First-principles data

Q: What does r2SCAN+rVV10 give for an F atom (bonded to C; one of 6 alike) of intact adsorbed hexafluoroacetylacetone (enol) on bare Ge(100), with buckled dimers (p(2×2)) (coverage 0.78 per nm²)?
A: The d(F–C) is 1.34 angstrom and the height h above the top non-H atom of the adsorbate-free slab is 1.5 angstrom.

Task: estimate the r2SCAN+rVV10 result for an F atom (in CF2; bonded to C; one of 2 alike) of reacted CF3 (split into CF2 (on Ta) and F (on Ta)) on structurally distorted (100)-oriented cubic TaN with a bare surface (coverage 0.65 per nm²) (remark: the thin slab distorts; the surface is metastable, as it has a lower form; other products may be lower).
Answer: d(F–C) 1.38 angstrom and height h above the top non-H atom of the adsorbate-free slab 2.3 angstrom

Q: What does r2SCAN+rVV10 give for an F atom (bonded to C, and to Ru of the surface) of intact adsorbed CH3F on Ru(0001) with a quarter monolayer of atomic oxygen adsorbed at hcp hollows in a (2×2) arrangement (coverage 0.99 per nm²)?
A: The d(F–C) is 1.42 angstrom, the adsorbate–surface F–Ru bond length is 2.33 angstrom and the height h above the top non-H atom of the adsorbate-free slab is 1.1 angstrom.

Q: What does r2SCAN+rVV10 give for an F atom (bonded to C; one of 2 alike) of intact adsorbed CHF3 on ZrO2(-111) (monoclinic, clean surface) (coverage 0.75 per nm²)?
A: The d(F–C) is 1.32 angstrom and the height h above the top non-H atom of the adsorbate-free slab is 3.0 angstrom.